Simulation summary

rhombohedral GaSi2Sb in R-3m, no. 166 was studied in r2SCAN+rVV10, where its cell volume per atom equals 24.0 Å³/atom.